Calculated properties

When Cu2AuGa in Pmmn is calculated with r²SCAN, the bulk modulus B is 145 GPa.